Simulation summary

Calculations on LiGaGeSe$_4$ in I-4 with HSE06 hybrid DFT yield a volume of 25.0 Å³/atom.